Computed values

Calculations on WV₂S₅Te (space group Cm) with r2SCAN+D3(BJ) yield a mean V-site bond distance (CN = 6) of 2.407 Å.